According to rev-vdW-DF2, AlH2 adsorbed on Al-terminated Al3Ta(110) precovered with 17.9 Ta per nm² (surface cell area 1.4 nm²) (remark: an adsorbed state may be short-lived) has a smallest bond length between Al of the adsorbate and Ta of the surface of 2.78 Å, a smallest bond length between H of the adsorbate and Ta of the surface of 1.95 Å and a r_max(Al–H), adsorbate-internal bonds of 1.78 Å.